Relaxed structures from a DFT study of an O vacancy near the interface of orthorhombic HfO2(100) on amorphous SiO2

They can include metastable forms and reference structures, such as a clean host or a free molecule. Learned potentials proposed many of the starting structures, and made any amorphous part.

A reaction's end (H2Hf50O173Si37, charge +2), relaxed in HSE06:
262
Lattice="11.2608 0 0 0.0512 11.2991 0 0 0 25.829" pbc="T T T"
O 11.155 10.225 0.037
O 6.711 1.071 0.138
O 2.856 6.011 0.127
O 4.929 7.656 0.205
O 9.267 1.893 0.288
O 0.328 6.75 0.306
O 7.232 8.841 0.269
O 4.859 4.134 0.435
O 2.438 10.916 0.384
Hf 2.404 1.827 0.928
Hf 9.073 4.097 0.932
Hf 1.081 4.945 0.921
Hf 3.537 9.28 1.049
Hf 4.605 5.882 1.244
Hf 11.244 8.56 1.164
Hf 6.8 10.682 1.243
Hf 5.884 2.777 1.341
Hf 10.421 0.598 1.422
Hf 8.188 7.366 1.383
O 4.22 1.594 1.792
O 8.753 10.698 1.756
O 10.862 3.698 1.853
O 6.537 6.175 1.874
O 1.845 8.42 1.888
O 7.672 3.312 2.415
O 2.016 3.384 2.436
O 5.314 10.056 2.398
O 0.934 1.087 2.466
O 9.883 7.894 2.537
O 3.229 5.561 2.643
O 8.847 5.58 2.577
O 4.149 7.877 2.628
O 6.469 1.009 2.716
O 10.996 10.178 2.667
O 0.722 6.114 2.948
O 7.477 8.619 2.988
O 3.01 10.679 3.041
O 9.772 1.612 3.12
O 5.3 3.953 3.055
Hf 4.59 0.505 3.579
Hf 0.264 2.828 3.592
Hf 7.021 5.079 3.617
Hf 2.41 7.286 3.578
Hf 9.231 9.648 3.679
Hf 5.625 8.55 3.932
Hf 7.926 1.793 3.995
Hf 3.421 4.043 3.985
Hf 10.26 6.268 3.99
Hf 1.253 10.831 3.966
O 3.478 1.948 4.484
O 10.31 4.211 4.536
O 5.808 6.49 4.485
O 1.254 8.744 4.503
O 8.066 11.044 4.525
O 9.536 8.064 5.034
O 5.043 10.306 5.008
O 0.508 1.284 5.063
O 7.287 3.541 5.052
O 2.74 5.792 5.098
O 1.667 3.531 5.212
O 8.43 5.793 5.203
O 3.929 8.041 5.235
O 10.664 10.337 5.245
O 6.151 1.282 5.296
O 4.661 4.239 5.72
O 0.157 6.496 5.734
O 6.923 8.784 5.672
O 2.433 11.037 5.739
O 9.128 2.002 5.775
Hf 4.554 6.307 6.228
Hf 0.076 8.591 6.222
Hf 6.824 10.832 6.233
Hf 2.295 1.786 6.251
Hf 9.082 4.055 6.254
Hf 8.075 7.385 6.545
Hf 10.335 0.61 6.596
Hf 5.853 2.856 6.607
Hf 1.354 5.104 6.624
Hf 3.622 9.623 6.574
O 6.39 6.211 7.124
O 1.911 8.471 7.112
O 4.113 1.751 7.191
O 10.886 3.948 7.213
O 8.642 10.788 7.163
O 9.85 7.936 7.615
O 5.376 10.191 7.614
O 0.832 1.135 7.691
O 7.622 3.42 7.705
O 3.146 5.618 7.659
O 8.752 5.655 7.825
O 4.252 7.933 7.85
O 11.031 10.167 7.796
O 6.507 1.135 7.928
O 1.983 3.361 7.88
O 7.484 8.519 8.323
O 5.291 3.925 8.405
O 0.767 6.239 8.364
O 3.038 10.75 8.367
O 9.738 1.733 8.473
Hf 2.482 7.42 8.825
Hf 9.202 9.671 8.8
Hf 4.717 0.586 8.876
Hf 0.186 2.835 8.92
Hf 6.93 5.204 8.874
Hf 10.148 6.416 9.14
Hf 3.47 3.993 9.213
Hf 1.21 10.828 9.193
Hf 7.858 1.936 9.286
Hf 5.671 8.627 9.261
O 5.644 6.537 9.713
O 1.245 8.777 9.665
O 3.524 1.898 9.93
O 10.446 4.382 9.925
O 8.273 11.224 9.966
O 2.739 5.768 10.163
O 9.523 8.129 10.195
O 5.122 10.392 10.195
O 10.644 10.319 10.287
O 0.531 1.24 10.372
O 7.294 3.705 10.382
O 8.4 5.93 10.386
O 1.676 3.462 10.484
O 6.152 1.434 10.568
O 3.838 8.11 10.578
O 4.582 4.237 11.033
O 11.266 6.616 11.002
O 6.919 8.886 10.95
O 2.339 10.871 11.139
O 9.095 2.232 11.172
Hf 1.203 5.156 11.444
Hf 4.414 6.312 11.434
Hf 0.073 8.665 11.388
Hf 9.706 0.363 11.504
Hf 2.291 1.593 11.48
Hf 9.029 4.279 11.504
Hf 6.608 10.894 11.626
Hf 8.161 7.544 11.832
Hf 5.963 3.026 12.049
O 6.337 6.262 12.151
Hf 3.312 9.425 12.303
O 1.696 8.344 12.352
O 10.928 4.049 12.48
O 8.327 10.932 12.544
O 2.564 5.913 12.747
O 9.799 8.35 12.813
O 3.576 1.165 12.937
O 10.848 10.568 12.905
O 8.808 5.817 12.975
O 6.137 1.251 13.09
O 5.109 10.375 13.051
H 0.933 0.581 13.165
O 7.556 3.785 13.171
O 4.536 7.54 13.213
O 1.962 3.357 13.264
H 1.382 1.087 13.502
O 4.687 3.488 13.528
O 7.199 8.19 13.527
Si 6.058 7.098 13.583
Si 4.827 0.546 13.774
Si 0.448 3.815 13.876
Si 10.203 9.47 13.957
Si 7.865 5.117 14.138
O 2.74 9.838 14.191
Si 3.325 3.535 14.324
O 0.72 5.307 14.441
Si 2.21 6.041 14.379
O 6.51 5.91 14.621
O 11.057 2.615 14.654
O 0.227 8.889 14.722
O 3.204 4.976 15.048
O 2.276 7.414 15.15
Si 1.787 8.97 15.148
O 9.072 9.688 15.083
O 4.78 0.705 15.389
O 2.927 2.419 15.42
O 8.788 4.97 15.446
O 0.337 0.342 15.92
Si 11.023 1.83 16.085
Si 4.123 1.859 16.365
O 9.436 7.4 16.366
O 9.466 1.715 16.458
O 5.074 3.171 16.527
Si 9.106 8.986 16.567
Si 9.389 5.826 16.716
O 1.709 9.551 16.671
O 0.573 2.75 17.131
O 10.801 5.126 17.087
Si 0.486 10.518 17.117
O 7.487 3.121 17.335
O 10.339 9.721 17.332
O 7.69 9.156 17.37
O 3.65 1.425 17.849
Si 8.71 2.21 17.797
Si 6.024 3.604 17.766
Si 11.096 3.857 18.066
O 8.57 5.603 18.062
O 6.05 5.174 18.17
O 0.705 0.093 18.453
O 8.179 0.925 18.588
O 9.768 3.11 18.636
Si 7.015 8.926 18.855
O 5.547 2.735 19.034
Si 7.302 5.836 19.003
O 5.405 9.042 19.142
Si 4.228 1.858 19.33
O 0.755 4.286 19.29
O 7.292 7.406 19.278
O 1.28 6.865 19.634
Si 8.43 0.091 19.944
O 0.605 9.356 19.912
O 7.721 9.978 19.852
Si 0.315 10.925 19.943
O 4.662 0.534 20.112
O 10.029 11.155 20.189
Si 1.187 5.412 20.337
O 3.284 2.68 20.37
O 7.467 5.087 20.416
O 3.068 8.682 20.421
Si 1.528 8.207 20.507
Si 4.669 8.77 20.582
O 2.648 5.116 20.92
O 1.036 0.423 21.095
O 7.933 0.981 21.166
O 5.091 4.355 21.199
O 5.2 7.426 21.317
Si 3.577 3.916 21.413
O 0.182 5.493 21.61
Si 4.682 0.174 21.694
Si 6.587 4.636 21.692
O 5.061 9.907 21.672
O 0.963 7.95 22.01
O 7.227 3.29 22.283
O 3.272 0.429 22.38
Si 7.226 1.692 22.39
Si 1.699 0.649 22.532
O 5.742 1.076 22.511
O 6.491 5.782 22.834
Si 0.412 6.616 22.762
Si 5.462 7.031 22.862
O 3.37 3.672 23.008
O 1.394 2.121 23.134
O 4.079 6.713 23.624
O 10.325 6.723 23.641
O 1.226 10.877 23.644
O 8.082 1.391 23.742
O 6.17 8.232 23.715
O 1.592 6.255 23.793
Si 2.514 2.838 24.098
Si 2.801 6.961 24.61
O 3.317 1.741 24.951
O 2.633 8.48 25.145
Si 7.904 1.908 25.232
Si 10.134 6.412 25.229
Si 5.867 8.685 25.21
Si 1.138 11.062 25.224
O 1.868 3.562 25.467
O 10.629 4.765 25.497
O 7.412 3.403 25.61
O 5.196 10.103 25.614
O 0.583 1.225 25.764
O 8.596 5.869 25.803
O 9.635 7.958 25.823
